formula & system & functional & remark & result \\
\hline
amorphous In-Ga-Zn oxide (In:Ga:Zn = 2:1:2) & O atom (bonded to 2 In, 1 Ga and 1 Zn at 1.91 to 2.28 Å), defect-free, quenched sample 7 & DFT-r2SCAN & such values missed their lab check; a learned potential made the glass & ¹⁷O quadrupole coupling C_Q (eQV_zz/h) 1.77 MHz; η (EFG) 0.69 \\
amorphous In-Ga-Zn-O (In:Ga:Zn = 3:1:2) & O atom (neighbours Ga at 1.83 Å (which has 4 O), Zn at 1.90 Å (4 O), In at 2.15 Å (5 O); 3.08 Å from the defect) at interstitial H (charge -1; as H on metal; nearest metals Zn at 1.6 Å, Zn at 1.8 Å, Zn at 3.0 Å, Zn at 3.6 Å and Ga at 3.7 Å) & HSE06 on r2SCAN geometries & such values missed their lab check; a learned potential made the glass; usually not the lowest form at this charge; includes a lasting rearrangement of the glass & ¹⁷O quadrupole coupling C_Q (eQV_zz/h) 5.46 MHz; η (EFG) 0.53 \\
amorphous InGaO_x (In/Ga = 2/1) & O atom (bonded to 1 In and 2 Ga; to 2 In and 2 Ga without the defect; 2.74 Å from the defect) at interstitial H (charge -1; as H on metal; nearest metals In at 1.8 Å, In at 2.0 Å, Ga at 2.4 Å, Ga at 3.3 Å and Ga at 3.6 Å) & LAK on r2SCAN geometries & such values missed their lab check; a learned potential made the glass; usually not the lowest form at this charge & ¹⁷O quadrupole coupling C_Q (eQV_zz/h) 4.99 MHz \\
amorphous GaZnO_x (Ga/Zn = 1/1) & O atom (bonded to 1 Ga and 2 Zn at 1.81 to 1.91 Å), quenched sample no. 7, free of defects & HSE06 on r2SCAN geometries & such values missed their lab check; a learned potential made the glass & ¹⁷O quadrupole coupling C_Q (eQV_zz/h) 4.98 MHz \\
amorphous InGaO_x (In/Ga = 1/2) & O atom (bonded to 1 In and 2 Ga; 3.23 Å from the defect) (the lower in coupling of 2 such) at an O vacancy (charge 0; the missing O was bonded to 3 Ga; nearest metals Ga at 1.5 Å, Ga at 1.6 Å, Ga at 2.6 Å, In at 3.1 Å and Ga at 3.4 Å) & HSE06 on r2SCAN geometries & such values missed their lab check; a learned potential made the glass & ¹⁷O quadrupole coupling C_Q (eQV_zz/h) 4.48 MHz \\
amorphous In-Ga-Zn-O (In:Ga:Zn = 1:2:1) & O atom (bonded to 2 Ga and 1 Zn; to 3 Ga and 1 Zn without the defect; 3.03 Å from the defect) at an O vacancy holding one H (charge +1; as H on metal; the missing O was bonded to 2 Ga and 1 Zn; nearest metals Ga at 1.6 Å, Zn at 2.6 Å, Ga at 2.7 Å, Ga at 2.9 Å and Ga at 3.1 Å) & HSE06 on r2SCAN geometries & such values missed their lab check; a learned potential made the glass & ¹⁷O quadrupole coupling C_Q (eQV_zz/h) 5.16 MHz \\
amorphous GaZnO_x (Ga/Zn = 1/5) & O atom (bonded to 3 Ga; 2.89 Å from the defect) at an O vacancy holding one H (charge +1; as H on metal; the missing O was bonded to 1 Ga and 3 Zn; nearest metals Ga at 1.8 Å, Zn at 2.1 Å, Zn at 2.6 Å, Zn at 2.8 Å and Ga at 3.2 Å) & DFT-r2SCAN & such values missed their lab check; a learned potential made the glass & ¹⁷O quadrupole coupling C_Q (eQV_zz/h) 5.15 MHz; η (EFG) 0.59 \\
amorphous GaZnO_x (Ga/Zn = 1/2) & O atom (bonded to 1 Ga and 3 Zn at 1.84 to 2.19 Å), quenched sample no. 5, free of defects & DFT-r2SCAN & such values missed their lab check; a learned potential made the glass & ¹⁷O quadrupole coupling C_Q (eQV_zz/h) -2.06 MHz; η (EFG) 0.60 \\
amorphous In-Ga oxide (In:Ga = 1:5) & O atom (neighbours Ga at 1.85 Å (which has 4 O), Ga at 1.87 Å (4 O), Ga at 2.04 Å (5 O); 2.33 Å from the defect) at interstitial H (charge -1; as H on metal; nearest metals Ga at 1.5 Å, Ga at 2.7 Å, Ga at 2.9 Å, In at 3.2 Å and Ga at 3.3 Å) & HSE06 on r2SCAN geometries & such values missed their lab check; a learned potential made the glass; usually not the lowest form at this charge; includes a lasting rearrangement of the glass & ¹⁷O quadrupole coupling C_Q (eQV_zz/h) 5.25 MHz; η (EFG) 0.64 \\
amorphous GaZnO_x (Ga/Zn = 5/1) & O atom (bonded to 3 Ga; 2.85 Å from the defect) at an O vacancy holding two H (charge +2; as one H on metal and a hydroxyl; the missing O was bonded to 3 Ga; nearest metals Ga at 1.8 Å, Ga at 1.8 Å, Ga at 2.5 Å, Ga at 3.3 Å and Ga at 3.4 Å) & HSE06 on r2SCAN geometries & such values missed their lab check; a learned potential made the glass & ¹⁷O quadrupole coupling C_Q (eQV_zz/h) 4.51 MHz \\
amorphous InZnO_x (In/Zn = 1/3) & O atom (bonded to 1 In and 3 Zn; 2.59 Å from the defect) at an O vacancy with one H 3.4 Å away (charge -1; as H on metal; the missing O was bonded to 3 In and 1 Zn; the metals nearest to the vacant site are In at 1.7 Å, Zn at 2.0 Å, Zn at 2.2 Å, Zn at 2.7 Å and Zn at 3.0 Å) & LAK on r2SCAN geometries & such values missed their lab check; a learned potential made the glass; it may ionize in a larger cell; metals trap two of the electrons, and in HSE06 such forms are almost never as stable as charge +1 & ¹⁷O quadrupole coupling C_Q (eQV_zz/h) 3.33 MHz \\
amorphous In-Ga-Zn-O (In:Ga:Zn = 2:3:1) & O atom (bonded to 3 Ga; 3.82 Å from the defect) at interstitial H (charge +1; as a hydroxyl; nearest metals Ga at 2.3 Å, Ga at 2.6 Å, In at 2.6 Å, In at 3.0 Å and Ga at 3.0 Å) & LAK on r2SCAN geometries & such values missed their lab check; a learned potential made the glass & ¹⁷O quadrupole coupling C_Q (eQV_zz/h) 4.65 MHz \\
amorphous In-Ga-Zn-O (In:Ga:Zn = 3:2:1) & O atom (bonded to 2 Ga and 1 Zn; 2.86 Å from the defect) at interstitial H (charge -1; as H on metal; nearest metals Zn at 1.7 Å, In at 1.8 Å, In at 2.6 Å, In at 3.3 Å and Ga at 3.7 Å) & LAK on r2SCAN geometries & such values missed their lab check; a learned potential made the glass; usually not the lowest form at this charge & ¹⁷O quadrupole coupling C_Q (eQV_zz/h) 4.60 MHz \\
amorphous In-Ga-Zn-O (In:Ga:Zn = 5:1:6) & O atom (bonded to 1 In and 3 Zn; 3.92 Å from the defect) at interstitial H (charge +1; as a hydroxyl; nearest metals Zn at 2.5 Å, Zn at 2.5 Å, Zn at 2.5 Å, Zn at 2.6 Å and Zn at 2.8 Å) & DFT-r2SCAN & such values missed their lab check; a learned potential made the glass; includes a lasting rearrangement of the glass & ¹⁷O quadrupole coupling C_Q (eQV_zz/h) 1.31 MHz; η (EFG) 0.74 \\
amorphous Ga$_2$O$_3$ & O atom (bonded to 3 Ga; 2.29 Å from the defect) at an O vacancy holding one H (charge +1; as H on metal; the missing O was bonded to 3 Ga; nearest metals Ga at 1.6 Å, Ga at 2.8 Å, Ga at 3.0 Å, Ga at 3.1 Å and Ga at 3.3 Å) & DFT-r2SCAN & such values missed their lab check; a learned potential made the glass & ¹⁷O quadrupole coupling C_Q (eQV_zz/h) 6.33 MHz; η (EFG) 0.53 \\
amorphous In-Ga-Zn-O (In:Ga:Zn = 3:1:1) & O atom (bonded to 2 In and 2 Ga at 1.86 to 2.33 Å), quenched sample no. 5, free of defects & DFT-r2SCAN & such values missed their lab check; a learned potential made the glass & ¹⁷O quadrupole coupling C_Q (eQV_zz/h) -3.00 MHz; η (EFG) 0.77 \\
amorphous In-Ga-Zn-O (In:Ga:Zn = 1:3:6) & O atom (bonded to 1 Ga and 3 Zn; 2.96 Å from the defect) at interstitial H (charge +1; as a hydroxyl; nearest metals Ga at 2.5 Å, Zn at 2.6 Å, In at 3.0 Å, Zn at 3.0 Å and Zn at 3.1 Å) & LAK on r2SCAN geometries & such values missed their lab check; a learned potential made the glass & ¹⁷O quadrupole coupling C_Q (eQV_zz/h) 1.13 MHz \\
amorphous InZnO_x (In/Zn = 1/2) & O atom (bonded to 1 In and 3 Zn; 3.16 Å from the defect) at an O vacancy (charge +2; the missing O was bonded to 1 In and 3 Zn; nearest metals Zn at 1.8 Å, In at 2.5 Å, Zn at 2.5 Å, Zn at 2.6 Å and In at 3.3 Å) & LAK on r2SCAN geometries & such values missed their lab check; a learned potential made the glass; includes a lasting rearrangement of the glass & ¹⁷O quadrupole coupling C_Q (eQV_zz/h) 2.26 MHz \\
amorphous GaZnO_x (Ga/Zn = 2/1) & O atom (bonded to 1 Ga and 3 Zn at 1.89 to 2.06 Å), quenched sample no. 3, free of defects & HSE06 on r2SCAN geometries & such values missed their lab check; a learned potential made the glass & ¹⁷O quadrupole coupling C_Q (eQV_zz/h) -1.65 MHz \\
amorphous InGaZnO4 of low density (5.53 g/cm³) & O atom (bonded to 2 Ga and 1 Zn; 3.47 Å from the defect) at interstitial H (charge +1; as a hydroxyl; nearest metals In at 2.7 Å, In at 2.8 Å, In at 3.0 Å, Ga at 3.2 Å and Ga at 3.3 Å) & DFT-r2SCAN & such values missed their lab check; a learned potential made the glass; includes a lasting rearrangement of the glass & ¹⁷O quadrupole coupling C_Q (eQV_zz/h) 5.56 MHz; η (EFG) 0.47 \\
amorphous InZnO_x (In/Zn = 1/5) & O atom (bonded to 4 Zn; 3.78 Å from the defect) at interstitial H (charge +1; as a hydroxyl; nearest metals Zn at 2.3 Å, Zn at 2.4 Å, In at 2.5 Å, In at 2.7 Å and Zn at 2.9 Å) & LAK on r2SCAN geometries & such values missed their lab check; a learned potential made the glass & ¹⁷O quadrupole coupling C_Q (eQV_zz/h) 1.91 MHz \\
amorphous In-Ga-Zn-O (In:Ga:Zn = 1:3:2) & O atom (bonded to 2 Ga and 2 Zn; 2.72 Å from the defect) at an O vacancy (charge +2; the missing O was bonded to 3 Ga and 1 Zn; nearest metals Ga at 2.1 Å, Ga at 2.3 Å, Ga at 2.3 Å, Zn at 2.4 Å and Ga at 3.0 Å) & DFT-r2SCAN & such values missed their lab check; a learned potential made the glass & ¹⁷O quadrupole coupling C_Q (eQV_zz/h) 2.72 MHz; η (EFG) 0.87 \\
amorphous In-Ga-Zn-O (In:Ga:Zn = 4:1:1) & O atom (bonded to 3 In at 2.03 to 2.11 Å), quenched sample no. 7, free of defects & HSE06 on r2SCAN geometries & such values missed their lab check; a learned potential made the glass & ¹⁷O quadrupole coupling C_Q (eQV_zz/h) 5.00 MHz \\
amorphous In-Ga-Zn-O (In:Ga:Zn = 1:4:1) & O atom (bonded to 1 In, 1 Ga and 1 Zn at 1.84 to 2.07 Å), quenched sample no. 6, free of defects & HSE06 on r2SCAN geometries & such values missed their lab check; a learned potential made the glass; the sign means little, as η is near 1 & ¹⁷O quadrupole coupling C_Q (eQV_zz/h) 5.88 MHz \\